Q: What does RPBE ΔSCF on r2SCAN+rVV10 geometries give for a C atom (bonded to 2 H and C, and to 2 Ru of the surface) of intact adsorbed (2,4-dimethylpentadienyl)(ethylcyclopentadienyl)ruthenium on bare Ru(0001) surface (at a coverage of 0.99/nm²) (remark: not checked against measurements; partly dissociated, with a bond stretched by over 18%)?
A: The core-level C 1s binding-energy shift (relative to C bonded to 2 H, C and Ru in gaseous Ru(EtCp)(dmpd), after adding the adsorbate-free surface's work function) is 0.23 eV.

Task: estimate the ωB97M-V/SMD//B3LYP-D4 with 12 explicit outer waters plus a DLPNO-CCSD(T) correction found without them result for the aqueous equilibrium [Zr(OH)4(H2O)2] + H3PO4 ⇌ [Zr(HPO4)(OH)2(H2O)3] + H2O (ligand, in any protonation state: phosphate) (remark: not checked against measurements, and ωB97M-V/SMD's mean absolute error on binding constants is 1.8 log units).
Answer: common logarithm of the reaction equilibrium constant at 25 °C 10.4

Task: estimate the PBEsol ΔSCF on r2SCAN+rVV10 geometries result for a Ga atom (in C2H6GaO; bonded to O and C, and to 2 O of the surface) of the adsorbed product of the step O-GaEt2* + H2O → O-GaEt(OH)* + C2H6 (earlier: GaEt3 binds at O-H and loses Et as C2H6) on α-cristobalite SiO2(101) with 4.9 single silanols per nm² (coverage 0.61 per nm²) (remark: its lab check passed, but had no case like this; its calibration, in a metal, may not carry over; the product may have lower forms).
Answer: Ga 2p3/2 XPS binding energy referred to the vacuum level of the surface before adsorption and calibrated to a single measured peak 1123.34 eV

Q: What does ωB97M-V//r2SCAN+rVV10 give for the reaction N-H* + Hf(NMe2)4 → N-Hf(NMe2)3* + HNMe2 (Hf(NMe2)4 = tetrakis(dimethylamido)hafnium) at a full inhibitor layer of butanoic acid (bound by nPrCOOH + NH2* → C4H7O2* + NH3; 4.3 per nm²), less one molecule per cell, on amorphous Si3N4 film surface with NH2 and NH site densities of 4.3 and 4.3 nm⁻², respectively (slab cell with a surface area of 1.16 nm²) (remark: not checked against measurements; its edge-sharing tetrahedra may be unusually reactive; one patch of a glass that a learned potential made; the separated products may be too high; the slab has a lower form)?
A: The E(separated products) − E(separated reactants) is 0.85 eV.

Q: What does DFT (r2SCAN) give for the Σ7 (111) twist grain boundary in fluorite CoSi2 (remark: not checked against measurements)?
A: The bulk W_sep on the GB planes is 3.34 J m⁻².

Task: estimate the DFT (LDA) result for wurtzite AlN with Lu on 41.7% of the cation sites (stress-free, one quasi-random Al28Lu20N48 cell).
Answer: ε11^S (static, ⊥ c) 9.93 and static dielectric constant parallel to c at constant strain, ε∥^S 13.07

Q: What does DFT (LDA) give for monolayer HfS2 on monolayer GaS (parallel, AbbA BcA stacking) (sites labeled bottom to top, uppercase for anions and lowercase for cations, strained to the same lattice parameter) (remark: not checked against measurements)?
A: The energy of the valence band top measured from the vacuum level above is -6.284 eV and the conduction band edge with respect to the vacuum level above the slab is -5.491 eV.

Q: What does RPBE + harmonic transition-state theory give for diffusion of interstitial N in cobalt (Co) [Fm-3m] (ferromagnetic, NH3 and H2 partial pressures of 1 bar each, assuming a dilute solution and no compound formation) (remark: this method missed its lab check on diffusivities)?
A: The log10 P (permeability in atoms/m/s, T = 100 °C) is -12.2, the log10 P (permeability in atoms/m/s, T = 400 °C) is 3.9 and the log10 P (permeability in atoms/m/s, T = 800 °C) is 11.6.

Q: What does PBEsol on HSE06 geometries give for the vacancy-F pair (Va(Al)–F(O)) in alpha-alumina [R-3c] (charge -1, spin 1/2, about C1 symmetry, nucleus: Al with 6 O at 1.75 to 2.08 Å, 1.94 Å from the atom with the most spin) (remark: the isotropic part lacks core polarization)?
A: The ²⁷Al Fermi contact coupling A_iso is -13.6 MHz and the axial hyperfine coupling constant b of ²⁷Al with A∥ = a + 2b is 0.87 MHz.

Q: What does DFT (r2SCAN) give for W self-diffusion along the Σ13 (510)[001] symmetric tilt grain boundary in bcc W (remark: this method missed its lab check; a lower path may exist)?
A: The activation energy for diffusion along [001] (including any defect formation energy) is 2.93 eV, the activation energy for diffusion along [1-50] (including any defect formation energy) is 5.19 eV and the activation energy in the easiest direction minus the bulk value is -2.56 eV.

Q: What does DFT (PBEsol) give for hexagonal wurtzite AlN with compensating cation and N vacancies at sublattice site fractions of 2.08% and 2.08% respectively (unstrained single-domain Al47N47 supercell)?
A: The C11 is 343 GPa, the C12 is 130 GPa, the C13 is 101 GPa, the C33 is 313 GPa and the C44 is 102 GPa.

Q: What does ωB97X-D3(BJ) give for the pre-reactive complex for the protonolysis reaction InF3 + HCOOH → In(HCOO)F2 + HF in the gas phase (singlet spin state)?
A: The In-F bond length (bond that breaks during the reaction) is 2.02 Å, the In-F Mayer bond order (bond broken by the reaction) is 0.60, the H-O bond length (bond that breaks during the reaction) is 1.03 Å, the H-O Mayer bond order (bond broken by the reaction) is 0.81, the In–O separation for the bond created by the reaction is 2.17 Å and the Mayer bond order of the In–O bond formed in the reaction is 0.41.

Task: estimate the PBE0-D3(BJ)//ωB97X-D3(BJ) result for the reaction CrOBr(g) + e⁻ → CrBr⁺(g) + O(g) + 2e⁻ (remark: not checked against measurements).
Answer: thermochemical onset at 0 K 12.85 eV

Q: What does HSE06 on r2SCAN+rVV10 geometries give for monoclinic ZrO2 (P21/c) alloyed with Lu and Ta at 6.25% and 6.25% of the metal sites, respectively (zero pressure, one Zr28Lu2Ta2O64 SQS) (remark: not checked against measurements)?
A: The computed energy band gap (counting any defect levels) is 5.10 eV.

Q: What does r2SCAN+rVV10 give for the etch step *ZrF4 + *O + HF(g) + H2O(g) → *ZrF4-F + *O-H + H2O(g) (HF splitting its H-F bond over ZrF4 and O, with H2O as the proton's relay) on fluorinated monoclinic ZrO2(-111), with 18.0 F per nm² (at a site with one Zr that starts bonded to O at 1.97, O at 1.99, O at 2.24, F at 2.02, F at 2.07, F at 2.16 and F at 2.36 Å, 1.33 nm² cell) (remark: the surface is metastable, as it has a lower form)?
A: The highest occupied level of the slab relative to the vacuum level before reaction is -9.62 eV, the vacuum-aligned LUMO level of the starting slab is -4.91 eV, the vacuum-referenced energy of the slab's highest occupied state after reaction and desorption of any volatile product is -9.72 eV and the lowest unoccupied energy level of the slab relative to vacuum after the reaction step and removal of any gaseous product is -5.11 eV.

Q: What does HSE06-D3//r2SCAN+rVV10 give for EtOH adsorbed on bare GaN(10-10) (coverage 1.01 per nm², reacted: split into C2H5O (on Ga) and H (on N), 1 O-H bond opened) (remark: not checked against measurements; other products may be lower)?
A: The reactive adsorption energy E_ads vs. gas-phase adsorbate (more negative = stronger binding) is -2.56 eV.

Q: What does ωB97M-V//ωB97X-D3(BJ) give for the Rh(CO)4⁻ + SiH3 channel of dissociative attachment to Rh(SiH3)(CO)4 in the gas phase (remark: not checked against measurements; far from the other functionals)?
A: The thermochemical onset at 0 K is 0.19 eV.

Q: What does r2SCAN+rVV10 on r2SCAN geometries give for mode I cleavage on (311) in titanium nitride (TiN) [Fm-3m] (stepped fracture surface, in-plane cell vectors of 5.18 and 5.98 Å at 107° to each other) (remark: not checked against measurements; r2SCAN probably overstates the clean faces' magnetism)?
A: The work of cleavage into two relaxed surfaces with the energetically most favourable structure found at the r2SCAN level is 5.57 J m⁻².

Task: estimate the ωB97X-D3(BJ) result for gaseous SiClBr3⁺ (doublet, cation of: tribromochlorosilane).
Answer: lowest integrated spin density on a single Br atom (Hirshfeld partitioning) 0.00 and max. Hirshfeld spin on any one Br atom 0.50

Task: estimate the r2SCAN-D4//ωB97X-D3(BJ) result for the gas-phase oxidative addition Ir(EtCp) + H2 → IrH2(EtCp) (remark: the same calculation in ωB97M-V missed its lab check on transition metals' reaction enthalpies; strong spin-orbit coupling is left out).
Answer: H(products) − H(reactants) at 298 K -261.9 kJ mol⁻¹

Task: estimate the HSE06 ΔSCF on r2SCAN+rVV10 geometries result for a surface Si atom (bonded to 3 Si, and to C of the adsorbate; 0.3 Å below the adsorbate-free surface's top heavy atom) beside reacted AlHMe2 (split into CH4Al (on Si) and CH3 (on Si)) on bare Si(100), with buckled dimers (p(2×2)) (coverage 0.85 per nm²) (remark: its lab check passed, but had no case like this; other products may be lower).
Answer: Si 2p3/2 XPS binding energy referred to the vacuum level of the surface before adsorption and calibrated to a single measured peak 104.19 eV and silicon 2p3/2 core-electron binding energy shift (ΔCEBE) from the same level in the substrate -0.10 eV

Task: estimate the RPBE//r2SCAN+rVV10 result for the reaction O-H* + GaMe3 → O-GaMe2* + CH4 (first ligand exchange) on hydroxylated wurtzite ZnO(0001), with 5.6 bridging OH per nm² (1.08 nm² cell) (remark: r2SCAN+rVV10 missed its lab check on barriers; the polar slab has an unscreened field).
Answer: ΔE‡ measured from the infinitely separated reactants 0.61 eV and backward barrier from the adsorbed products 1.47 eV

Q: What does rev-vdW-DF2 give for CH3I* on Ni(111) (remark: this method missed its lab check)?
A: The adsorption energy E_ads (negative = bound) is -0.97 eV and the formation energy relative to CH4(g), HI(g) and H2(g) is -0.31 eV.

Task: estimate the B2GP-PLYP-D3(BJ)//ωB97X-D3(BJ) result for the gas-phase dissociative electron attachment e⁻ + BEt3 → BEt2 + C2H5⁻ (remark: not checked against measurements).
Answer: thermochemical onset at 0 K 4.49 eV

Task: estimate the LAK with a full core hole on r2SCAN geometries result for an O atom (neighbours Zn at 2.00 Å (which has 5 O), In at 2.04 Å (5 O), In at 2.05 Å (5 O)) in low-density amorphous InGaZnO4 (5.24 g/cm³) (defect-free, melt-quenched sample 2, broadened by 1 eV, energy scale aligned to the experimental peak of ZnO) (remark: not checked against measurements; a learned potential made the glass).
Answer: O K-edge XAS peak cross-section (1st of 3 peaks) 0.90 Mb, X-ray absorption cross-section σ at the 2nd of 3 O K-edge peaks 0.66 Mb and σ_peak (O K-edge XAS, peak 3 of 3) 0.52 Mb

Task: estimate the LAK + Boltzmann transport with a constant mean free path result for Li2AuSn2 [I4_1/amd] (cell and coordinates from the r²SCAN meta-GGA) (remark: not checked against measurements).
Answer: three-axis-averaged transverse orbital Δρ/ρ(0) at Bℓ = 100 T nm (ℓ the mean free path) 2.6 %, three-axis-averaged transverse orbital Δρ/ρ(0) at Bℓ = 1000 T nm (ℓ the mean free path) 51 %, three-axis-averaged longitudinal orbital magnetoresistance at Bλ = 100 T·nm 1.0 % and three-axis-averaged longitudinal orbital magnetoresistance at Bλ = 1000 T·nm 15 %

Q: What does ωB97M-V//ωB97X-D3(BJ) give for gaseous Si(SiH3)Cl (name: chloro(silyl)silicon)?
A: The Si 3p character of the excess-electron orbital in the relaxed anion is 84 %, the Cl 3p character of the excess-electron orbital in the relaxed anion is 7 %, the H 1s character of the excess-electron orbital in the relaxed anion is 6 % and the r_rms of the extra electron's orbital in the relaxed anion is 2.0 Å.

Task: estimate the optB88-vdW//r2SCAN+rVV10 result for the reaction [C4H9S]* + MoOF4 → F* + [C4H9S]MoOF3* at a full inhibitor layer of butanethiol (bound by BuSH → C4H9S* + ½ H2; 5.9 per nm²), less one molecule per cell, on pristine Mo(110) (slab cell with a surface area of 1.54 nm²) (remark: not checked against measurements; a structure isn't fully relaxed; from a constrained structure, not a true saddle; its electronic state is in doubt; the top may be a constrained point on the way into the layer).
Answer: transition-state level, with the zero of energy at the separated reactants -1.40 eV

Q: What does RPA@PBEsol//r2SCAN+rVV10 give for the reaction HF(g) → HF(surface, split or whole) on rearranged m-HfO2(001) slab with HF adsorbed on the bare surface at an areal density of 17.1 nm⁻² (A = 1.05 nm² per surface cell) (remark: not checked against measurements; a rebuilt layer, which a real surface needn't reach)?
A: The avg. reaction energy, zero to current coverage is -1.33 eV.

Q: What does DFT (r2SCAN) give for an O atom (bonded to 1 In and 2 Zn at 1.88 to 2.12 Å) in amorphous indium zinc oxide with an atomic In:Zn ratio of 1:2 (melt-quench model no. 2, without defects) (remark: such values missed their lab check; a learned potential made the glass)?
A: The electric quadrupole coupling constant C_Q of the O-17 nucleus is 3.74 MHz and the asymmetry parameter of the nuclear quadrupole interaction is 0.31.

Task: estimate the HSE06 at r2SCAN's lattice result for the H-vacancy pair (H(i)–Va(O)) in ordered Hf0.5Zr0.5O2 [Pc] (polar orthorhombic phase, Hf and Zr in alternate (001) planes, charge -1, at a 4-fold site of O, C1 symmetry, local vibrational mode: the highest of 2).
Answer: harmonic vibrational frequency 1588 cm⁻¹

Task: estimate the DFT (r2SCAN) result for a Zn atom (bonded to 4 O; 3.68 Å from the defect) at an O vacancy holding one H (charge +1; as H on metal; the missing O was bonded to 1 In and 3 Zn; nearest metals Zn at 1.7 Å, In at 2.1 Å, Zn at 2.2 Å, Zn at 2.5 Å and Zn at 3.1 Å) in amorphous In-Zn oxide (In:Zn = 1:3) (remark: such values missed their lab check; a learned potential made the glass).
Answer: zinc-67 quadrupolar coupling C_Q -14.1 MHz and asymmetry parameter of the nuclear quadrupole interaction 0.61